DFT results

CCSD(T)//PBE0-D3(BJ) predicts that the gas-phase reaction Rh(MeCp)(chd) → Rh(chd) + MeCp (chd: 1,3-cyclohexadiene) (remark: not checked against measurements; a structure keeps a stray imaginary mode) has a Δ_rH(298 K) of 471.4 kJ mol⁻¹.
r2SCAN predicts that a Ga atom (bonded to 4 O; 3.66 Å from the defect) at interstitial H (charge +1; as a hydroxyl; nearest metals Ga at 2.4 Å, Zn at 2.8 Å, In at 2.8 Å, In at 3.4 Å and In at 3.5 Å) in amorphous indium gallium zinc oxide with an atomic ratio of In:Ga:Zn = 2:3:1 (remark: not checked against measurements; a learned potential made the glass; without the cell's charged background, about 0.2 eV higher per unit of positive charge; with the core hole its sign may differ) has an initial-state chemical shift of the Ga 1s binding energy from its mean in the defect-free film of -0.19 eV and an initial-state Ga 1s core-level binding energy shift relative to the same atom in the defect-free structure of 0.09 eV.
r2SCAN+rVV10 predicts that the reaction Sn (adatom) + Ga (top layer) → Sn (top layer) + Ga (adatom) (an adatom's exchange into the top layer) on clean GaAs(110) (1.35 nm² cell) (remark: not checked against measurements) has an E_act of 1.23 eV and a reverse reaction barrier of 1.19 eV.
RPBE on rescaled rev-vdW-DF2 geometries gives inward diffusion of O at the Si-terminated IrSi(011) surface (axes b < a < c, 1.3 O atoms/nm², from its most stable site on the surface to that up to 2.15 Å deep) (remark: not checked against measurements) an overall energy barrier without zero-point correction of 2.81 eV.
RPBE gives Cl substituting Cu at the metastable Σ5 (310)[001] symmetrical tilt grain boundary of θ-CuAl2 (A = 0.91 nm² per solute) (remark: not checked against measurements; a lower structure may exist) a Rice-Wang strengthening energy per solute atom (positive = strengthening, negative = embrittling), solute in its most stable site on either fracture surface of -2.03 eV.
ωB97M-V//r2SCAN+rVV10 gives the reaction Zr* + 4 F* + 2 HCl(g) → Zr vacancy + ZrF2Cl2(g) + 2 HF(g) at a top Zr atom (originally bonded to already come out onto the surface, 6.4 Å from its site, and has 6 F) on fluorinated monoclinic ZrO2(-111), with 18.0 F per nm² (in a rebuilt form of the surface, 1.33 nm² cell) (remark: r2SCAN+rVV10 missed its lab check on which materials etch; the surface has many rebuilt forms, and lower ones may exist; the surface is metastable, as it has a lower form) a ΔE_overall per atom removed of 2.97 eV.
PBEsol predicts that wurtzite-type AlN with zinc substituted on 8.33% and titanium on 8.33% of the cation sites ((0001) thin film under -2% biaxial strain, one quasirandom Al40Zn4Ti4N48 supercell) (remark: not checked against measurements) has a unit-cell edge length a of 3.082 Å and a unit-cell dimension along the c axis of 5.065 Å.
HSE06 gives a titanium substitutional on aluminum neighboring a carbon substitutional on nitrogen (Ti_Al–C_N) in wurtzite AlN [P6_3mc] (lowest-energy structure taken separately for each charge) (remark: not checked against measurements) a V_rel (q = 0) of 5.8 Å³, a rate of change of formation energy with (001) in-plane biaxial tensile strain at charge 0 of -178 meV/% and a dE_f/dε (uniaxial stress ∥ [100], tensile ε > 0, q = 0) of -63 meV/%.
harmonic transition-state theory on optB88-vdW//rev-vdW-DF2 gives the reaction CH3O* → HCHO* + H* on Mo(321) (remark: the same calculation in rev-vdW-DF2 missed its lab check on barriers) a log10(k_1/s⁻¹), forward step, T = 200 °C of 5.4, a log10(k_1/s⁻¹), forward step, T = 300 °C of 6.6, a log10(k_1/s⁻¹), forward step, T = 400 °C of 7.5 and a log₁₀(k_−1/s⁻¹), reverse step, per site with θ = 1 for each reacting adsorbate, T = 300 °C of 5.8.
ωB97M-V//r2SCAN+rVV10 gives HBr adsorbed on hydroxylated rutile SnO2(110), with 4.7 terminal OH and 4.7 bridging OH per nm² (adsorbed as the whole molecule, 0.78 per square nanometre) (remark: not checked against measurements; depends on the slab's thickness; at best metastable, as a reacted form is lower in r2SCAN+rVV10) an E_ads (negative for stable adsorption) of -0.25 eV.
rev-vdW-DF2 on r2SCAN+rVV10 geometries predicts that the reaction Al-O + H2 → Al-H + H-O of one molecule with one Al-O bond in amorphous Al2O3 (at the bond with the lowest transition state found) (remark: barely checked against measurements; a learned potential made the glass; probably about 0.2 eV too low, to judge by coupled cluster on molecules; the search is unsure in glasses with a metal) has a transition-state energy above the molecule's lowest state beside the bond of 0.28 eV.
DD-r2SCAN + one-dimensional multiphonon theory with HSE06 coupling gives the hydrogen interstitial neighboring a nitrogen substitutional on carbon (H_i–N_C) in 4H-CSi [P6_3mc] (at a cubic (k) C lattice site, total spin moment 1 μB in the +1 charge state and 0 μB in the 0 charge state) (remark: one charge is never the lowest (negative U); other routes probably dominate; such values missed their lab check badly, and real capture can be far faster) a direct nonradiative multiphonon electron capture cross section at T = 300 K, initial charge state +1 of 1.5e-22 cm².